Relaxed structures from a DFT study of Bi on Si's site at the perfect screw dislocation in Si (Fd-3m)

They can include metastable forms and reference structures, such as a clean host or a free molecule. Learned potentials proposed many of the starting structures, and made any amorphous part.

The defect in the dipole's cell (BiSi575, charge -1), relaxed in r2SCAN:
576
Lattice="20.3435 -18.8596 1.9249 19.8426 18.8596 -1.9245 0 0 15.3992" pbc="T T T"
Si 28.89 9.817 -0.949
Si 13.287 8.966 -0.695
Si 26.656 9.077 -0.729
Si 13.279 6.61 -0.627
Si 15.508 9.771 -0.555
Si 24.415 13.012 -0.574
Si 17.764 5.875 -0.461
Si 24.437 5.927 -0.526
Si 19.976 9.038 -0.494
Si 22.197 9.845 -0.534
Si 15.511 12.128 -0.525
Si 22.193 12.203 -0.485
Si 19.982 6.683 -0.45
Si 17.729 12.932 -0.447
Si 17.79 3.522 -0.32
Si 17.71 15.287 -0.315
Si 19.92 16.105 -0.293
Si 15.732 0.364 -0.028
Si 39.065 0.387 0.009
Si 19.854 18.456 -0.044
Si 13.568 -0.453 0.051
Si 5.596 0.444 0.083
Si 24.645 -3.504 0.395
Si 13.503 -2.811 0.362
Si 5.482 2.788 0.362
Si 34.545 3.5 0.405
Si 26.869 -2.701 0.543
Si 28.626 0.685 0.481
Si 32.325 2.705 0.547
Si 11.318 -3.699 0.648
Si 7.715 3.508 0.61
Si 11.305 -6.018 0.723
Si 7.709 5.882 0.704
Si 29.145 -6.675 0.836
Si 30.011 6.679 0.863
Si 30.02 9.037 0.931
Si 9.053 -6.684 1.047
Si 9.925 6.65 1.05
Si 9.927 9.013 0.968
Si 31.369 -5.924 1.185
Si 27.753 6.038 1.194
Si 12.165 9.752 1.19
Si 25.544 9.856 1.241
Si 31.37 -3.552 1.288
Si 27.733 3.725 1.286
Si 14.411 5.842 1.343
Si 25.546 12.218 1.301
Si 6.765 -2.662 1.378
Si 12.203 2.679 1.352
Si 16.633 6.644 1.438
Si 23.321 6.709 1.408
Si 16.63 9 1.386
Si 23.318 9.066 1.374
Si 18.85 9.804 1.43
Si 14.391 12.906 1.39
Si 4.547 -3.485 1.5
Si 33.599 -2.807 1.526
Si 25.556 2.799 1.543
Si 14.425 3.485 1.493
Si 21.102 5.904 1.483
Si 18.846 12.159 1.471
Si 21.062 12.968 1.462
Si 10.284 -0.547 1.605
Si 18.912 2.735 1.639
Si 21.123 3.548 1.617
Si 21.036 15.321 1.603
Si 33.537 -0.468 1.868
Si 23.309 -0.382 1.93
Si 2.2 0.418 1.907
Si 12.404 0.355 1.885
Si 18.984 0.385 1.904
Si 25.468 0.437 1.866
Si 35.745 0.362 1.928
Si 16.778 -0.431 1.955
Si 6.675 -0.338 2.03
Si 19.155 -16.122 2.188
Si 21.365 -15.305 2.207
Si 21.276 -3.541 2.209
Si 16.831 -2.784 2.186
Si 21.345 -12.95 2.338
Si 19.087 -6.698 2.341
Si 21.305 -5.894 2.349
Si 14.619 -3.588 2.292
Si 23.485 -2.724 2.255
Si 35.659 2.707 2.28
Si 4.357 3.577 2.288
Si 16.888 -12.208 2.382
Si 23.563 -12.147 2.411
Si 16.876 -9.854 2.43
Si 23.563 -9.79 2.441
Si 19.097 -9.053 2.385
Si 14.63 -5.942 2.424
Si 14.666 -13.002 2.48
Si 25.788 -6.629 2.51
Si 10.154 -2.77 2.515
Si 12.412 -9.085 2.631
Si 25.784 -8.985 2.576
Si 12.415 -6.738 2.636
Si 28.037 -3.494 2.581
Si 31.158 3.504 2.588
Si 28.025 -5.863 2.698
Si 8.811 2.868 2.656
Si 31.151 5.865 2.715
Si 8.709 0.562 2.933
Si 28.756 0.601 2.932
Si 28.891 9.835 2.909
Si 7.935 -5.864 3.037
Si 11.059 5.847 3.042
Si 32.521 -6.759 3.107
Si 28.902 2.912 3.125
Si 7.947 -3.496 3.156
Si 30.246 -2.77 3.213
Si 11.06 3.482 3.185
Si 13.286 6.625 3.228
Si 26.647 6.743 3.172
Si 13.285 8.984 3.159
Si 26.656 9.093 3.153
Si 24.432 5.938 3.334
Si 15.51 9.775 3.295
Si 22.194 9.839 3.313
Si 15.51 12.13 3.325
Si 24.411 13.001 3.265
Si 34.724 -3.598 3.445
Si 17.757 5.868 3.386
Si 19.976 6.676 3.397
Si 19.973 9.032 3.354
Si 22.191 12.196 3.362
Si 17.727 12.935 3.404
Si 36.936 -2.788 3.549
Si 3.4 -2.717 3.481
Si 15.563 2.698 3.475
Si 17.779 3.512 3.526
Si 24.443 3.583 3.464
Si 17.705 15.29 3.536
Si 22.235 2.771 3.566
Si 19.915 16.106 3.561
Si 3.244 -0.377 3.822
Si 36.903 -0.435 3.799
Si 26.725 -0.338 3.75
Si 15.604 0.357 3.831
Si 22.267 0.421 3.839
Si 39.101 0.387 3.843
Si 19.848 18.456 3.834
Si 13.379 -0.458 3.933
Si 20.085 -0.403 3.862
Si 5.407 0.44 3.9
Si 32.502 0.367 3.87
Si 22.491 -16.093 4.105
Si 18.033 -15.342 4.148
Si 17.949 -3.569 4.128
Si 20.159 -2.754 4.105
Si 30.387 -0.553 4.143
Si 24.632 -3.491 4.241
Si 13.49 -2.802 4.211
Si 5.468 2.797 4.213
Si 18.006 -12.985 4.286
Si 24.685 -12.929 4.338
Si 20.226 -12.178 4.273
Si 20.219 -9.821 4.312
Si 15.753 -6.723 4.337
Si 22.435 -6.659 4.299
Si 17.971 -5.923 4.26
Si 34.523 3.494 4.265
Si 13.54 -12.23 4.449
Si 15.756 -9.079 4.372
Si 22.441 -9.018 4.352
Si 24.658 -5.853 4.393
Si 26.85 -2.669 4.361
Si 32.302 2.689 4.415
Si 26.909 -12.151 4.507
Si 13.537 -9.879 4.512
Si 26.91 -9.796 4.517
Si 11.258 -3.522 4.462
Si 7.654 3.684 4.496
Si 11.264 -5.896 4.56
Si 7.669 6.003 4.568
Si 29.151 -6.688 4.685
Si 30.015 6.665 4.705
Si 29.141 -9.047 4.762
Si 9.931 9.021 4.816
Si 30.017 9.025 4.776
Si 9.049 -6.662 4.906
Si 9.922 6.664 4.894
Si 31.404 -6.024 5.008
Si 27.79 5.92 5.047
Si 31.42 -3.702 5.076
Si 27.79 3.555 5.146
Si 12.165 9.761 5.057
Si 25.528 9.883 5.097
Si 6.775 -2.693 5.199
Si 12.214 2.649 5.23
Si 14.411 5.828 5.193
Si 16.631 8.997 5.235
Si 23.312 9.07 5.227
Si 25.531 12.234 5.159
Si 14.391 12.905 5.244
Si 4.554 -3.502 5.338
Si 14.434 3.467 5.348
Si 21.093 5.909 5.335
Si 16.633 6.638 5.289
Si 23.309 6.714 5.262
Si 18.853 9.803 5.279
Si 18.851 12.159 5.318
Si 21.069 12.971 5.311
Si 33.606 -2.817 5.372
Si 25.568 2.795 5.389
Si 21.046 15.327 5.449
Si 8.691 0.533 5.453
Si 18.903 2.737 5.487
Si 21.112 3.555 5.468
Si 33.668 -0.459 5.696
Si 6.571 -0.37 5.734
Si 18.96 0.386 5.736
Si 25.642 0.448 5.677
Si 16.772 -0.434 5.761
Si 23.43 -0.373 5.767
Si 2.207 0.416 5.809
Si 35.834 0.36 5.769
Si 12.301 0.324 5.88
Si 19.165 -16.124 6.035
Si 16.823 -2.784 6.029
Si 21.376 -15.312 6.054
Si 14.614 -3.592 6.138
Si 21.283 -3.532 6.062
Si 23.497 -2.716 6.111
Si 35.675 2.699 6.12
Si 4.355 3.575 6.144
Si 21.351 -12.957 6.186
Si 16.882 -12.209 6.235
Si 19.097 -9.05 6.237
Si 19.089 -6.694 6.194
Si 21.309 -5.888 6.201
Si 14.66 -13.01 6.337
Si 23.57 -12.154 6.26
Si 16.875 -9.852 6.283
Si 23.563 -9.799 6.29
Si 14.63 -5.946 6.266
Si 25.791 -9.019 6.42
Si 12.406 -6.726 6.439
Si 25.784 -6.657 6.353
Si 28.004 -3.51 6.391
Si 8.819 2.755 6.362
Si 31.125 3.487 6.448
Si 12.405 -9.082 6.454
Si 28.009 -5.875 6.537
Si 10.164 -2.88 6.509
Si 31.135 5.856 6.568
Si 30.367 -0.582 6.658
Si 10.266 -0.575 6.784
Si 28.889 9.822 6.754
Si 7.918 -5.858 6.897
Si 30.253 -2.893 6.913
Si 11.042 5.844 6.885
Si 32.518 -6.749 6.982
Si 7.917 -3.494 7.035
Si 11.028 3.477 7.007
Si 26.645 6.74 6.974
Si 13.289 8.958 7.003
Si 26.653 9.085 6.976
Si 28.906 2.783 7.066
Si 13.281 6.605 7.072
Si 15.508 9.768 7.145
Si 24.414 13.014 7.129
Si 17.763 5.876 7.24
Si 24.433 5.932 7.176
Si 19.975 9.039 7.207
Si 22.196 9.846 7.168
Si 15.511 12.125 7.174
Si 22.192 12.204 7.216
Si 34.723 -3.602 7.293
Si 3.42 -2.719 7.324
Si 15.579 2.706 7.336
Si 24.445 3.578 7.308
Si 19.98 6.684 7.253
Si 17.729 12.928 7.251
Si 36.932 -2.791 7.405
Si 22.233 2.769 7.407
Si 17.789 3.523 7.383
Si 17.709 15.282 7.382
Si 19.918 16.103 7.406
Si 32.401 0.323 7.564
Si 22.273 0.417 7.645
Si 3.379 -0.376 7.682
Si 20.071 -0.403 7.691
Si 26.64 -0.379 7.696
Si 36.888 -0.442 7.675
Si 15.732 0.365 7.676
Si 39.072 0.386 7.706
Si 19.858 18.455 7.654
Si 13.568 -0.452 7.753
Si 5.6 0.444 7.783
Si 28.753 0.554 7.911
Si 22.487 -16.091 7.967
Si 18.04 -15.339 7.992
Si 17.941 -3.564 7.975
Si 20.152 -2.754 7.952
Si 18.01 -12.985 8.132
Si 20.228 -12.179 8.118
Si 22.433 -6.665 8.148
Si 17.963 -5.92 8.109
Si 24.636 -3.51 8.089
Si 13.504 -2.81 8.063
Si 5.483 2.788 8.062
Si 34.521 3.47 8.1
Si 24.687 -12.93 8.197
Si 20.22 -9.824 8.16
Si 15.749 -9.08 8.222
Si 22.44 -9.021 8.199
Si 15.744 -6.723 8.188
Si 24.656 -5.869 8.238
Si 26.855 -2.705 8.22
Si 32.303 2.645 8.225
Si 13.523 -12.226 8.299
Si 11.319 -3.698 8.349
Si 7.716 3.508 8.309
Si 26.903 -12.133 8.405
Si 13.521 -9.862 8.358
Si 26.908 -9.784 8.394
Si 11.305 -6.016 8.425
Si 7.709 5.882 8.402
Si 29.147 -6.681 8.527
Si 29.144 -9.043 8.613
Si 30.013 6.674 8.558
Si 30.02 9.033 8.629
Si 9.053 -6.68 8.749
Si 9.925 6.649 8.749
Si 9.926 9.013 8.665
Si 31.375 -5.946 8.859
Si 31.384 -3.585 8.92
Si 27.761 6.009 8.879
Si 12.166 9.747 8.885
Si 25.544 9.856 8.947
Si 27.752 3.69 8.954
Si 14.41 5.844 9.046
Si 25.546 12.219 9.005
Si 6.765 -2.661 9.079
Si 12.203 2.68 9.053
Si 16.632 6.645 9.14
Si 23.32 6.711 9.111
Si 16.629 9.001 9.088
Si 23.318 9.068 9.076
Si 18.849 9.805 9.131
Si 14.388 12.905 9.087
Si 4.547 -3.484 9.202
Si 33.597 -2.815 9.218
Si 25.567 2.795 9.234
Si 14.424 3.487 9.195
Si 21.102 5.905 9.185
Si 18.843 12.159 9.172
Si 21.06 12.967 9.163
Si 10.284 -0.547 9.306
Si 18.914 2.736 9.341
Si 21.124 3.549 9.32
Si 21.033 15.321 9.303
Si 33.511 -0.467 9.49
Si 25.498 0.434 9.544
Si 23.332 -0.382 9.62
Si 2.203 0.417 9.606
Si 12.403 0.356 9.586
Si 18.983 0.386 9.611
Si 35.727 0.356 9.599
Si 16.777 -0.431 9.659
Si 6.676 -0.337 9.732
Si 19.156 -16.123 9.887
Si 21.366 -15.306 9.907
Si 21.276 -3.541 9.908
Si 16.831 -2.783 9.889
Si 21.344 -12.951 10.038
Si 19.085 -6.701 10.04
Si 21.304 -5.895 10.048
Si 14.619 -3.588 9.993
Si 23.487 -2.725 9.952
Si 35.652 2.698 9.974
Si 4.357 3.577 9.987
Si 16.877 -12.22 10.081
Si 23.563 -12.149 10.11
Si 16.871 -9.862 10.13
Si 23.562 -9.792 10.14
Si 19.093 -9.058 10.084
Si 14.63 -5.943 10.125
Si 14.653 -13.025 10.175
Si 25.785 -6.637 10.206
Si 28.024 -3.513 10.249
Si 10.154 -2.77 10.215
Si 12.412 -9.088 10.331
Si 25.782 -8.99 10.274
Si 12.415 -6.739 10.336
Si 31.159 3.487 10.264
Si 28.021 -5.876 10.388
Si 28.767 0.571 10.396
Si 8.811 2.869 10.357
Si 31.15 5.85 10.408
Si 8.709 0.563 10.634
Si 28.893 9.83 10.608
Si 7.935 -5.864 10.739
Si 11.058 5.85 10.743
Si 32.521 -6.767 10.791
Si 30.259 -2.855 10.84
Si 28.916 2.861 10.787
Si 26.662 9.077 10.849
Si 7.947 -3.495 10.857
Si 11.059 3.484 10.886
Si 13.284 6.632 10.93
Si 26.66 6.72 10.864
Si 13.282 8.993 10.863
Si 24.438 5.932 11.032
Si 15.508 9.778 10.997
Si 22.193 9.839 11.015
Si 15.505 12.134 11.026
Si 24.41 13.002 10.967
Si 34.719 -3.6 11.14
Si 17.757 5.869 11.087
Si 19.976 6.677 11.099
Si 19.973 9.033 11.055
Si 22.19 12.196 11.063
Si 17.724 12.937 11.104
Si 36.933 -2.793 11.245
Si 3.398 -2.716 11.182
Si 15.563 2.699 11.176
Si 17.779 3.513 11.227
Si 24.455 3.577 11.157
Si 17.701 15.292 11.236
Si 22.244 2.767 11.264
Si 19.911 16.106 11.261
Si 30.446 -0.6 11.449
Si 26.783 -0.351 11.409
Si 3.243 -0.377 11.524
Si 36.894 -0.441 11.476
Si 15.603 0.357 11.533
Si 22.292 0.418 11.535
Si 32.547 0.375 11.525
Si 39.094 0.383 11.533
Si 19.836 18.456 11.532
Si 13.378 -0.459 11.633
Si 20.102 -0.403 11.561
Si 5.407 0.44 11.601
Si 22.492 -16.094 11.805
Si 18.027 -15.347 11.845
Si 17.952 -3.57 11.828
Si 20.163 -2.755 11.805
Si 24.64 -3.495 11.935
Si 13.49 -2.803 11.912
Si 5.468 2.798 11.913
Si 18.002 -12.99 11.984
Si 24.684 -12.93 12.037
Si 20.222 -12.181 11.972
Si 20.217 -9.824 12.011
Si 15.753 -6.726 12.037
Si 22.435 -6.661 11.997
Si 17.971 -5.924 11.959
Si 26.864 -2.681 12.043
Si 34.517 3.486 11.964
Si 13.537 -12.24 12.146
Si 15.754 -9.083 12.071
Si 22.44 -9.02 12.05
Si 24.659 -5.859 12.09
Si 32.291 2.687 12.107
Si 26.909 -12.152 12.206
Si 13.536 -9.887 12.21
Si 26.91 -9.798 12.216
Si 11.258 -3.524 12.162
Si 7.654 3.685 12.196
Si 11.264 -5.899 12.26
Si 7.669 6.004 12.269
Si 29.148 -6.688 12.381
Si 30.019 6.653 12.401
Si 29.141 -9.047 12.461
Si 9.93 9.027 12.518
Si 30.018 9.017 12.474
Si 9.05 -6.667 12.606
Si 9.921 6.668 12.595
Si 31.408 -6.039 12.695
Si 31.433 -3.719 12.747
Si 27.803 5.888 12.74
Si 27.808 3.511 12.836
Si 12.16 9.777 12.762
Si 25.532 9.875 12.791
Si 6.774 -2.693 12.899
Si 12.213 2.649 12.929
Si 14.409 5.831 12.893
Si 16.63 8.999 12.935
Si 23.314 9.067 12.925
Si 25.532 12.228 12.855
Si 14.389 12.91 12.947
Si 4.553 -3.501 13.039
Si 14.432 3.47 13.048
Si 21.097 5.907 13.033
Si 16.631 6.64 12.989
Si 23.314 6.71 12.959
Si 18.851 9.805 12.979
Si 18.849 12.162 13.018
Si 21.068 12.972 13.01
Si 33.608 -2.816 13.074
Si 25.578 2.787 13.084
Si 21.044 15.328 13.148
Si 8.689 0.533 13.155
Si 18.907 2.736 13.185
Si 21.118 3.552 13.165
Si 33.687 -0.454 13.381
Si 6.57 -0.37 13.435
Si 18.967 0.384 13.431
Si 25.696 0.443 13.356
Si 16.777 -0.435 13.459
Si 23.467 -0.375 13.46
Si 2.198 0.415 13.508
Si 35.851 0.364 13.454
Si 12.299 0.324 13.579
Si 19.162 -16.127 13.731
Si 16.825 -2.785 13.727
Si 21.373 -15.316 13.752
Si 14.614 -3.594 13.837
Si 21.292 -3.531 13.761
Si 23.511 -2.717 13.809
Si 35.674 2.702 13.818
Si 4.353 3.575 13.844
Si 21.348 -12.961 13.885
Si 16.879 -12.213 13.934
Si 19.096 -9.051 13.937
Si 19.091 -6.694 13.893
Si 21.312 -5.887 13.9
Si 14.656 -13.015 14.037
Si 23.566 -12.159 13.96
Si 16.874 -9.855 13.982
Si 23.558 -9.805 13.989
Si 14.63 -5.948 13.965
Si 25.784 -9.031 14.12
Si 12.406 -6.73 14.137
Si 25.769 -6.674 14.052
Si 27.966 -3.546 14.094
Si 8.819 2.756 14.062
Si 12.405 -9.087 14.152
Si 27.991 -5.903 14.239
Si 10.164 -2.881 14.208
Si 31.123 3.484 14.157
Bi 30.305 -0.5 14.268
Si 31.133 5.854 14.272
Si 10.265 -0.575 14.484
Si 7.918 -5.861 14.595
Si 30.234 -3.085 14.622
Si 11.042 5.846 14.584
Si 32.509 -6.727 14.693
Si 7.916 -3.496 14.734
Si 11.028 3.478 14.706
Si 26.651 6.728 14.665
Si 28.894 2.818 14.817
Si 34.722 -3.595 14.998
Si 3.418 -2.718 15.023
Si 15.58 2.705 15.033
Si 24.45 3.572 15.004
Si 36.931 -2.786 15.107
Si 22.237 2.766 15.105
Si 22.287 0.413 15.335
Si 32.6 0.416 15.328
Si 3.373 -0.376 15.381
Si 20.08 -0.404 15.384
Si 26.624 -0.373 15.428
Si 36.878 -0.438 15.379
Si 20.156 -2.754 15.649
Si 22.485 -16.091 15.666
Si 18.041 -15.338 15.69
Si 17.943 -3.565 15.673
Si 18.011 -12.983 15.831
Si 20.229 -12.178 15.817
Si 22.435 -6.663 15.849
Si 17.964 -5.92 15.808
Si 24.686 -12.93 15.897
Si 20.221 -9.823 15.859
Si 15.749 -9.08 15.921
Si 22.442 -9.02 15.899
Si 15.744 -6.723 15.887
Si 24.659 -5.865 15.939
Si 13.524 -12.227 16
Si 26.903 -12.132 16.106
Si 13.52 -9.863 16.057
Si 26.907 -9.782 16.096
Si 29.144 -9.039 16.316
